r2SCAN+U, at 0 K, by one route run on Mn2CuF6 (space group #3) finished: spontaneous polarisation = 0.1 μC cm⁻²
vdW-DF3-opt2, at 0 K, by one route run on ZnBeS2 (space group P3m1) finished: spontaneous polarisation = 74.4 μC cm⁻²
r2SCAN, at 0 K, by one route run on TbFeO3 (terbium orthoferrite) (space group #161) finished: spontaneous polarisation = 62.9 μC cm⁻²